At the DFT (r2SCAN) level, C on O's site next to Zn on Ga's site in β-Ga2O3 (C2/m) (charge +3, on the O site with 3 Ga at 1.84 to 1.94 Å and the Ga site with 4 O at 1.84 to 1.87 Å) (remark: such values missed their lab check) shows an initial-state ΔBE(O 1s) vs. defect-free crystal (single atom at r = 3.5 Å from defect center) of 0.82 eV, an initial-state E_B(defective) − E_B(pristine) for O 1s, averaged over 2 atoms 3.9 Å from the defect center of 0.87 eV, an oxygen 1s initial-state core-level shift (CLS) in binding energy with respect to the pristine crystal, for the one atom with the lower value among 2 inequivalent types 4.0 Å from the center of the defect of 0.86 eV, an initial-state chemical shift of the oxygen 1s binding energy, referenced to the perfect lattice, for the atom with the higher value of 2 distinct kinds lying 4.0 Å from the centre of the defect of 1.54 eV and an initial-state ΔBE(O 1s) vs. defect-free crystal (single atom at r = 4.3 Å from defect center) of 1.34 eV.
According to DFT (r2SCAN), a defect pair of a fluorine substitutional on oxygen and a hafnium substitutional on zirconium in m-ZrO2 (charge +1, on the O site with 3 Zr at 2.05 to 2.16 Å) (remark: such values missed their lab check) has an initial-state E_B(defective) − E_B(pristine) for O 1s, averaged over 2 atoms 3.3 Å from the defect center of 0.21 eV, an initial-state ΔBE(O 1s) vs. defect-free crystal (single atom at r = 3.5 Å from defect center) of 0.32 eV, an initial-state ΔBE(O 1s) vs. defect-free crystal (single atom at r = 4.2 Å from defect center) of 0.18 eV, an initial-state ΔBE(O 1s) vs. defect-free crystal (single atom at r = 4.5 Å from defect center) of 0.29 eV and an initial-state ΔBE(O 1s) vs. defect-free crystal (single atom at r = 5.2 Å from defect center) of 0.36 eV.
At the DFT (r2SCAN) level, Y on Hf's site next to interstitial Cu in monoclinic HfO2 (P21/c) (charge +2) (remark: such values missed their lab check) shows an oxygen 1s initial-state core-level shift (CLS) in binding energy with respect to the pristine crystal, for the one atom with the lower value among 2 inequivalent types 1.4 Å from the center of the defect of 1.54 eV, an initial-state chemical shift of the oxygen 1s binding energy, referenced to the perfect lattice, for the atom with the higher value of 2 distinct kinds lying 1.4 Å from the centre of the defect of 1.63 eV, an initial-state ΔBE(O 1s) vs. defect-free crystal (single atom at r = 2.3 Å from defect center) of 0.26 eV, an initial-state ΔBE(O 1s) vs. defect-free crystal (single atom at r = 2.6 Å from defect center) of 0.07 eV, an initial-state ΔBE(O 1s) vs. defect-free crystal (single atom at r = 2.8 Å from defect center) of 0.22 eV and an initial-state ΔBE(O 1s) vs. defect-free crystal (single atom at r = 3.0 Å from defect center) of 0.47 eV.
According to DFT (r2SCAN), the iron interstitial in alpha-Al2O3 (R-3c) (charge +2) (remark: such values missed their lab check; the ground state's spin is unsure) has an initial-state E_B(defective) − E_B(pristine) for O 1s, averaged over 6 atoms 2.0 Å from the defect center of 1.65 eV and an initial-state ΔBE(O 1s) vs. defect-free crystal (single atom at r = 3.3 Å from defect center) of 0.80 eV.